Simulation summary

(10-10)-oriented CdPb2Se3 surface in P-3m1, 7.3 Å film
functional: PET-OMat-S (machine-learned potential)
surface energy per unit area: 0.3 J/m2

(010)-oriented Sn3Pt2MgSr2 surface in Cm, 11.1 Å film
functional: PET-OMat-S (machine-learned potential)
surface energy per unit area: 0.8 J/m2